r2SCAN predicts that Sr3InB3O9 (R-3, #148) has a highest polar longitudinal frequency of 1356 cm-1.
r2SCAN and r2SCAN+rVV10 gives AlBiSe3 (Ama2, #40) a highest polar longitudinal frequency of 426 cm-1.
r2SCAN gives melilite-type ZnSr2Ge2OS6 a highest polar longitudinal frequency of 703 cm-1.
r2SCAN gives Y2BaSi3O10 (P21/m, #11) a highest polar longitudinal frequency of 1084 cm-1.